According to rev-vdW-DF2, CH adsorbed on Al/Co-terminated CoAl(110) has a shortest bond from adsorbate C to surface Co of 1.82 Å, a shortest bond from adsorbate C to surface Al of 2.35 Å and a C-H bond length within the adsorbate of 1.10 Å.
At the PBEsol on r2SCAN+rVV10 geometries level, a slab model of the tetragonal ZrO2 (100) surface (P42/nmc, free-standing, 8 cation layers) (indexed with a = 3.6 Å, b = 3.6 Å, c = 5.2 Å, coverage of 3 NH3 per 37 Å² on each surface) (remark: not checked against measurements; rough, as the bare film leaves this phase) shows an energy change from the bare film (per NH3 taken up, negative if favorable) of -0.729 eV.
According to r2SCAN ΔSCF on r2SCAN+rVV10 geometries, a Cl atom (in Al2Cl5; bonded to Al, and to Cu of the surface; one of 2 alike) of reacted Al2Cl6 (split into Al2Cl5 (on Cu) and Cl (on Cu)) on bare (111)-oriented copper surface (adsorption density 1.14 nm⁻²) (remark: not checked against measurements; other products may be lower) has a core-level Cl 2p3/2 binding-energy shift (relative to Cl bonded to Al in gaseous Al2Cl6, after adding the adsorbate-free surface's work function) of -2.78 eV, an initial-state part of the Cl 2p3/2 shift (relative to Cl bonded to Al in gaseous Al2Cl6, after adding the adsorbate-free surface's work function) of -0.10 eV and a final-state (screening) part of the Cl 2p3/2 shift (relative to Cl bonded to Al in gaseous Al2Cl6, after adding the adsorbate-free surface's work function) of -2.68 eV.
At the r2SCAN with spin–orbit coupling level, NbRh (#51) (r2SCAN-relaxed structure, b < c < a) shows a ballistic conductance per area (across the (001) plane) of 0.896 ×10¹⁵ S/m², a ballistic conductance per area (across the (100) plane) of 0.678 ×10¹⁵ S/m², a ballistic conductance per area (across the (010) plane) of 0.964 ×10¹⁵ S/m², a ballistic conductance per area (across the (110) plane) of 0.970 ×10¹⁵ S/m², a ballistic conductance per area (across the (101) plane) of 0.885 ×10¹⁵ S/m² and a ballistic conductance per area (across the (011) plane) of 1.02 ×10¹⁵ S/m².
At the DD-PBE0 on HSE06 geometries level, a vacancy of Si in 3C-SiC (F-43m) (3C polytype, charge -1, spin 3/2, about Td symmetry, nucleus: Si with 4 C at 1.88 to 1.89 Å, 4.73 Å from the atom with the most spin, mean of 12 alike) shows a net spin on the atom (in its Voronoi cell) of -0.001 electrons.
According to r2SCAN+rVV10, the α-PbO2-type polymorph of TiO2 with 2 substitutional Te (Ti site) per 8 TiO2 units (one quasi-random cell, stress-free, space group Pc) (remark: not checked against measurements; the α-PbO2-type cell's phonons weren't tested) has a mean bond length of Ti of 1.929 Å, an effective coordination number of Ti of 5, a mean bond length of Te of 2.047 Å and an effective coordination number of Te of 4.7.
At the ωB97X-D3(BJ) level, the gas-phase abstraction reaction of H atoms with VCl4 to give VCl3 and HCl shows an activation entropy at 298 K and 1 bar (from separated reactants, triplet path) of -82.2 J/(mol K) and a zero-point contribution to the activation enthalpy (from separated reactants, triplet path) of 2.5 kJ/mol.
At the LC-ωPBE-D3(BJ)/SMD//B3LYP-D4 level, Ge-Si bond oxidation in an aqueous medium with HO2⁻ as the oxidant (SiGe represented by a Ge(SiH3)(OH)2-SiH3 cluster) (stepwise oxidation mechanism, 6 additional explicit waters, etchant concentration 1 mol/L) (remark: this method missed its lab check; the change with temperature is unreliable; ωB97M-V's barriers for Ge and SiGe are far above those from measured etch rates) shows a log10 of the Eyring rate per bond in s⁻¹ (80 °C, 1 mol/L of etchant) of 5.3.
At the r2SCAN on HSE06 geometries level, W at an interstitial site (W_i) in Si (charge +1, spin 1/2, about C3v symmetry, nucleus: Si with 4 Si at 2.35 to 2.36 Å, 4.53 Å from the atom with the most spin, mean of 3 alike) (remark: sensitive to the k-mesh) shows a net spin on the atom (in its Voronoi cell) of 0.004 electrons.
According to BEEF-vdW on rescaled rev-vdW-DF2 geometries, penetration of atomic nitrogen into the silicon-terminated (112) surface of tetragonal-phase MoSi2 (N coverage 1.2 atoms/nm², from the most stable surface site to the most stable subsurface site up to 2.15 Å deep) (remark: not checked against measurements) has an overall barrier (without zero-point energy) of 2.27 eV.
According to harmonic transition-state theory on optB88-vdW//rev-vdW-DF2, the reaction TiCpCl2* → TiCl2* + (Cp)* on Al-terminated γ-TiAl(110) (remark: the same calculation in rev-vdW-DF2 missed its lab check on barriers) has a log10 of the forward rate constant in s⁻¹ (200 °C) of -0.5, a log10 of the forward rate constant in s⁻¹ (300 °C) of 2.0, a log10 of the forward rate constant in s⁻¹ (400 °C) of 3.7 and a log10 of the backward rate constant in s⁻¹ (300 °C, per site at unit coverages) of 7.6.
According to PBEsol + transition-state theory with r2SCAN vibrations, an adsorbed Al atom on the Al termination of D0_22-ordered Al3Hf(101) (most stable bulk-truncated termination) (remark: the same calculation in r2SCAN missed its lab check on pure metals' adatoms) has a log10 of the defect's own diffusion coefficient in cm²/s at 300 °C (across [010]) of -3.8, a log10 of the surface mass-transport diffusivity δD in cm³/s at 100 °C (across [010], stoichiometric crystal) of -24.9, a log10 of the surface mass-transport diffusivity δD in cm³/s at 300 °C (across [010], stoichiometric crystal) of -19.3 and a log10 of the surface mass-transport diffusivity δD in cm³/s at 400 °C (across [010], stoichiometric crystal) of -17.7.
At the DFT-HSE06 level, Au at an interstitial site (Au_i) in AlN (remark: a lower state may be missing; spin-orbit coupling matters here, and is left out; less sure for a partly filled d or f shell; a charge may not be stable; the host's gap may be too narrow; this method missed its lab check) shows a transition level above valence band (+2/+1) of 0.18 eV and a transition level below conduction band (+2/+1) of 5.41 eV.
According to r2SCAN ΔSCF on r2SCAN+rVV10 geometries, a B atom (bonded to 4 H and B) of intact adsorbed B2H6 on Ru(0001)-(2×2) with 0.25 ML of O in hcp sites (adsorption density 0.99 nm⁻²) (remark: not checked against measurements; at best metastable, as a reacted form is lower) has a core-level B 1s binding-energy shift (relative to B bonded to 4 H and B in gaseous B2H6, after adding the adsorbate-free surface's work function) of -2.36 eV, an initial-state part of the B 1s shift (relative to B bonded to 4 H and B in gaseous B2H6, after adding the adsorbate-free surface's work function) of 0.61 eV and a final-state (screening) part of the B 1s shift (relative to B bonded to 4 H and B in gaseous B2H6, after adding the adsorbate-free surface's work function) of -2.97 eV.
According to r2SCAN+rVV10, free-standing wz-GaN(10-10) (bulk space group P6_3mc, thickness of 6 cation layers) (bare surfaces) (remark: not checked against measurements) has an effective coordination number in cation layer 1 (counted from the surface, mean of both faces) of 3.4, an effective coordination number in cation layer 2 (counted from the surface, mean of both faces) of 4.0 and an effective coordination number in cation layer 3 (counted from the surface, mean of both faces) of 4.0.
According to harmonic transition-state theory on rev-vdW-DF2, MoF6(a) → MoF5(a) + F(a) on the Mo(110) facet (remark: this method missed its lab check on barriers; the saddle is mainly another motion than the bond's breaking) has a log10 of the backward rate constant in s⁻¹ (300 °C, per site at unit coverages) of -8.2 and a log10 of the reaction probability per collision from the gas (300 °C) of 0.0.